First-principles data

Formula, Symmetry, Functional, Result
CsRbPdBr4, Pmmm, r²SCAN+rVV10, Br 4p orbital occupancy per atom 5.5; centre of gravity of the occupied Br 4p states with respect to the top of the valence band -1.76 eV
LaHfRh2, "P4/mmm, No. 123", r2SCAN, La 5d orbital occupancy per atom 2.3; normalized first moment of the occupied La 5d projected density of states about EF -2.23 eV; La 4f orbital occupancy per atom 0.2; normalized first moment of the occupied La 4f projected density of states about EF -1.76 eV; Hf 5d orbital occupancy per atom 2.8; normalized first moment of the occupied Hf 5d projected density of states about EF -3.15 eV
Ba2ZnTeO6, "R-3m, No. 166", r2SCAN, Ba 5p orbital occupancy per atom 5.9; centre of gravity of the occupied Ba 5p states with respect to the top of the valence band -10.60 eV; Zn 3d orbital occupancy per atom 9.9; centre of gravity of the occupied Zn 3d states with respect to the top of the valence band -4.52 eV; Te 5s orbital occupancy per atom 0.7; centre of gravity of the occupied Te 5s states with respect to the top of the valence band -9.07 eV
Rb4Cd3Br10, "I4/mmm, No. 139", r²SCAN+rVV10, Rb 4p orbital occupancy per atom 6.0; centre of gravity of the occupied Rb 4p states with respect to the top of the valence band -9.41 eV; Cd 4d orbital occupancy per atom 10; centre of gravity of the occupied Cd 4d states with respect to the top of the valence band -7.28 eV; Br 4p orbital occupancy per atom 5.7; centre of gravity of the occupied Br 4p states with respect to the top of the valence band -1.24 eV
AuSn4As3, R3m, r²SCAN+rVV10, As 4s orbital occupancy per atom 1.6; normalized first moment of the occupied As 4s projected density of states about EF -11.38 eV; As 4p orbital occupancy per atom 3.6; normalized first moment of the occupied As 4p projected density of states about EF -3.56 eV
MgZnSe2, Cm, r²SCAN+rVV10, Zn 3d orbital occupancy per atom 10; centre of gravity of the occupied Zn 3d states with respect to the top of the valence band -5.98 eV; Se 4p orbital occupancy per atom 5.3; centre of gravity of the occupied Se 4p states with respect to the top of the valence band -1.90 eV
(O2)ZrF5, "Cmmm, No. 65", r²SCAN+rVV10, Zr 4d orbital occupancy per atom 1.4; centre of gravity of the occupied Zr 4d states with respect to the top of the valence band -2.98 eV; O 2p orbital occupancy per atom 3.4; centre of gravity of the occupied O 2p states with respect to the top of the valence band -6.87 eV; F 2p orbital occupancy per atom 5.5; centre of gravity of the occupied F 2p states with respect to the top of the valence band -1.63 eV
NH4NiWSe4, "P1, No. 1", r²SCAN+rVV10, W 5d orbital occupancy per atom 4.5; centre of gravity of the occupied W 5d states with respect to the top of the valence band -3.32 eV; Se 4p orbital occupancy per atom 4.5; centre of gravity of the occupied Se 4p states with respect to the top of the valence band -3.10 eV
Cr3Ir5, "I4/mmm, No. 139", r2SCAN, Cr 3d orbital occupancy per atom 5.0; normalized first moment of the occupied Cr 3d projected density of states about EF -2.14 eV; Ir 5d orbital occupancy per atom 7.9; normalized first moment of the occupied Ir 5d projected density of states about EF -3.53 eV
La4CoRh, "C2/m, No. 12", r2SCAN, Rh 4d orbital occupancy per atom 8.3; normalized first moment of the occupied Rh 4d projected density of states about EF -2.83 eV
SmRhSn, "P-62m, No. 189", r2SCAN, Sn 5p orbital occupancy per atom 2.7; normalized first moment of the occupied Sn 5p projected density of states about EF -2.67 eV
La2Pt7Al12, "P-6, No. 174", r2SCAN, Al 3p orbital occupancy per atom 2.1; normalized first moment of the occupied Al 3p projected density of states about EF -4.03 eV
C14H12Cl2F3NO5, P1, r²SCAN+rVV10, N 2p orbital occupancy per atom 3.8; centre of gravity of the occupied N 2p states with respect to the top of the valence band -5.01 eV; Cl 3p orbital occupancy per atom 5.0; centre of gravity of the occupied Cl 3p states with respect to the top of the valence band -2.69 eV; F 2p orbital occupancy per atom 5.3; centre of gravity of the occupied F 2p states with respect to the top of the valence band -5.83 eV
InNbF6, "R-3m, No. 166", r2SCAN, In 5s orbital occupancy per atom 1.9; centre of gravity of the occupied In 5s states with respect to the top of the valence band -0.62 eV; In 5p orbital occupancy per atom 0.3; centre of gravity of the occupied In 5p states with respect to the top of the valence band -4.72 eV; Nb 4d orbital occupancy per atom 2.2; centre of gravity of the occupied Nb 4d states with respect to the top of the valence band -5.70 eV
Sr2YPd4Sn3, "P-4m2, No. 115", r2SCAN, Y 4d orbital occupancy per atom 2.0; normalized first moment of the occupied Y 4d projected density of states about EF -2.31 eV; Pd 4d orbital occupancy per atom 9.4; normalized first moment of the occupied Pd 4d projected density of states about EF -3.25 eV; Sn 5s orbital occupancy per atom 1.5; normalized first moment of the occupied Sn 5s projected density of states about EF -7.61 eV
HfCr2Ga4, I4/mmm, r2SCAN, Hf 5d orbital occupancy per atom 3.2; normalized first moment of the occupied Hf 5d projected density of states about EF -2.39 eV; Cr 3d orbital occupancy per atom 5.0; normalized first moment of the occupied Cr 3d projected density of states about EF -2.65 eV; Ga 4s orbital occupancy per atom 1.0; normalized first moment of the occupied Ga 4s projected density of states about EF -7.61 eV
KBaInBr6, "P-31c, No. 163", r²SCAN+rVV10, K 3p orbital occupancy per atom 6.0; centre of gravity of the occupied K 3p states with respect to the top of the valence band -11.88 eV; Ba 5p orbital occupancy per atom 6.0; centre of gravity of the occupied Ba 5p states with respect to the top of the valence band -11.21 eV; In 5s orbital occupancy per atom 0.9; centre of gravity of the occupied In 5s states with respect to the top of the valence band -5.44 eV
SrPdGa, P21/c, r2SCAN, Pd 4d orbital occupancy per atom 9.4; normalized first moment of the occupied Pd 4d projected density of states about EF -3.06 eV; Ga 4s orbital occupancy per atom 1.4; normalized first moment of the occupied Ga 4s projected density of states about EF -6.17 eV; Ga 4p orbital occupancy per atom 2.5; normalized first moment of the occupied Ga 4p projected density of states about EF -1.95 eV
RbNbI6, "C2/c, No. 15", r²SCAN+rVV10, Rb 4p orbital occupancy per atom 6.0; centre of gravity of the occupied Rb 4p states with respect to the top of the valence band -10.66 eV; Nb 4d orbital occupancy per atom 3.9; I 5p orbital occupancy per atom 5.2; centre of gravity of the occupied I 5p states with respect to the top of the valence band -1.91 eV
HfZrO4, P4/nbm, r2SCAN, Hf 5d orbital occupancy per atom 1.6; centre of gravity of the occupied Hf 5d states with respect to the top of the valence band -3.30 eV; Zr 4d orbital occupancy per atom 1.7; centre of gravity of the occupied Zr 4d states with respect to the top of the valence band -3.15 eV; O 2p orbital occupancy per atom 4.9; centre of gravity of the occupied O 2p states with respect to the top of the valence band -2.19 eV
La2PdAgZn4, "Amm2, No. 38", r2SCAN, La 5d orbital occupancy per atom 2.8; normalized first moment of the occupied La 5d projected density of states about EF -2.25 eV; La 4f orbital occupancy per atom 0.2; normalized first moment of the occupied La 4f projected density of states about EF -1.59 eV; Pd 4d orbital occupancy per atom 9.4; normalized first moment of the occupied Pd 4d projected density of states about EF -3.22 eV
Li6FeCl8, "I4/mmm, No. 139", r²SCAN+U, Fe 3d orbital occupancy per atom 6.2; centre of gravity of the occupied Fe 3d states with respect to the top of the valence band -3.42 eV; Cl 3p orbital occupancy per atom 5.7; centre of gravity of the occupied Cl 3p states with respect to the top of the valence band -2.63 eV
Zr3Ti2In3, "P63/mcm, No. 193", r2SCAN, In 5p orbital occupancy per atom 2.6; normalized first moment of the occupied In 5p projected density of states about EF -1.96 eV
Pr2Rh3Ge, "R-3m, No. 166", r2SCAN, Ge 4p orbital occupancy per atom 2.8; normalized first moment of the occupied Ge 4p projected density of states about EF -3.55 eV
KFe2I8, "C2/m, No. 12", r²SCAN+U+rVV10, K 3p orbital occupancy per atom 6.0; centre of gravity of the occupied K 3p states with respect to the top of the valence band -12.87 eV; Fe 3d orbital occupancy per atom 6.2; centre of gravity of the occupied Fe 3d states with respect to the top of the valence band -5.34 eV; I 5p orbital occupancy per atom 5.4; centre of gravity of the occupied I 5p states with respect to the top of the valence band -1.41 eV
Co2Ni6Rh, "C2/m, No. 12", r2SCAN, Co 3d orbital occupancy per atom 7.7; normalized first moment of the occupied Co 3d projected density of states about EF -2.93 eV; Ni 3d orbital occupancy per atom 8.8; normalized first moment of the occupied Ni 3d projected density of states about EF -2.38 eV; Rh 4d orbital occupancy per atom 8.4; normalized first moment of the occupied Rh 4d projected density of states about EF -3.38 eV
NaTlMgBr6, P-31c, r²SCAN+rVV10, Tl 6s orbital occupancy per atom 1.1; centre of gravity of the occupied Tl 6s states with respect to the top of the valence band -5.52 eV; Tl 6p orbital occupancy per atom 1.4; Br 4p orbital occupancy per atom 5.5; centre of gravity of the occupied Br 4p states with respect to the top of the valence band -1.26 eV
Ba2YMoO6, C2/m, r²SCAN+U, O 2p orbital occupancy per atom 5.0; centre of gravity of the occupied O 2p states with respect to the top of the valence band -3.36 eV
Mn2Fe4Ge2C, "Fmmm, No. 69", r2SCAN, Ge 4p orbital occupancy per atom 3.3; normalized first moment of the occupied Ge 4p projected density of states about EF -4.13 eV; C 2p orbital occupancy per atom 3.6; normalized first moment of the occupied C 2p projected density of states about EF -5.06 eV
Sr2LaF7, "P3m1, No. 156", r2SCAN, La 5d orbital occupancy per atom 0.9; centre of gravity of the occupied La 5d states with respect to the top of the valence band -2.78 eV; La 4f orbital occupancy per atom 0.2; centre of gravity of the occupied La 4f states with respect to the top of the valence band -2.00 eV; F 2p orbital occupancy per atom 5.7; centre of gravity of the occupied F 2p states with respect to the top of the valence band -1.59 eV
Ti4MnPd15, P4/mmm, r2SCAN, Ti 3d orbital occupancy per atom 2.6; normalized first moment of the occupied Ti 3d projected density of states about EF -2.64 eV; Mn 3d orbital occupancy per atom 5.4; normalized first moment of the occupied Mn 3d projected density of states about EF -3.01 eV; Pd 4d orbital occupancy per atom 9.3; normalized first moment of the occupied Pd 4d projected density of states about EF -3.14 eV
MnCmOTe2, C2/m, r2SCAN, O 2p orbital occupancy per atom 4.8; normalized first moment of the occupied O 2p projected density of states about EF -4.56 eV; Te 5s orbital occupancy per atom 1.8; normalized first moment of the occupied Te 5s projected density of states about EF -11.21 eV; Te 5p orbital occupancy per atom 4.6; normalized first moment of the occupied Te 5p projected density of states about EF -2.72 eV